The (001) surface plane of manganese hexafluorotitanate (MnTiF6) (Fm-3m) (11.9 Å thin film) was studied in r²SCAN, where its electron affinity equals 5.04 eV.
A (110) film of TiPt (about 8 Å thick) was studied in HSE, where its work function equals 4.35 eV.
Within GGA-PBEsol, Cu10In5B5Se18Br2 (P1) (dopants close together) is found to have a calculated widest gap near the Fermi level of 0.362 eV and a calculated gap between filled and empty levels of 0.362 eV.
A neutral Ni vacancy in Ni2AuIn (P4/mmm) (32-atom cell, from the pure elements) was studied in rMS-RPBEl (remark: doubtful: it includes the strain energy of another functional's geometry), where its formation energy equals 0.44 eV.
Within GGA-PBEsol, NaHf3O6 (Cm) is found to have a density of states within about 0.4 eV of the Fermi level of 0.306 states/eV per atom.
Within rVV10, As substituting for Bi (next to 2 S and 4 Te) in Bi2Sb4STe8 (P1) (1 in 4) is found to have a substitution energy of 0.68 eV.
Indium at the antimony position in TiNb2Sb (P4_2/mmc) (1 out of 8) was studied in r²SCAN+rVV10, where its substitution energy equals 1.25 eV.
MgZn3S2Se2 (Pm) was studied in GGA-PBEsol, where its elastic Debye temperature equals 290.9 K.
Within GGA-PBEsol, tantalum at the germanium position in chalcopyrite zinc germanium arsenide (dopant: Ta, 10%) (remark: doubtful) is found to have a calculated widest gap near the Fermi level of 0.265 eV. Experimentally, undoped ZnGeAs2 (chalcopyrite, I-42d) has a band gap of 1.15 eV (at Γ).
A neutral Cd vacancy (next to 2 S and 2 Se) in Cd4S3Se (P-4m2) (32-atom cell) was studied in HSE (remark: doubtful: the moment doesn't fit the electron count, so bands are partly filled on this k-mesh), where its calculated widest gap near the Fermi level equals 1.421 eV, its calculated gap between filled and empty levels equals 0.000 eV, its net spin moment of the cell equals 1.25 μB and its largest spin moment on one atom equals 0.278 μB.
Phosphorus at the sulfur position in CoTeS2 (R-3m) (dopant: P, 25%) was studied in GGA-PBEsol, where its density of states within about 0.4 eV of the Fermi level equals 0.581 states/eV per atom.
Within r²SCAN, a neutral C vacancy (site 2 of 3) in Si6C5Ge (C222) (72-atom cell, from the pure elements) is found to have a formation energy of 2.81 eV.